r2SCAN meta-GGA predicts that rhombohedral Ag2O6TeZr (space group R-3, #148) has a phonon contribution to the Helmholtz free energy (T = 50 K) of 58 meV atom⁻¹, a phonon contribution to the Helmholtz free energy (T = 100 K) of 55 meV atom⁻¹, a phonon contribution to the Helmholtz free energy (T = 200 K) of 43 meV atom⁻¹, a phonon contribution to the Helmholtz free energy (T = 298 K) of 22 meV atom⁻¹, a phonon contribution to the Helmholtz free energy (T = 600 K) of -79 meV atom⁻¹ and a phonon contribution to the Helmholtz free energy (T = 1000 K) of -270 meV atom⁻¹.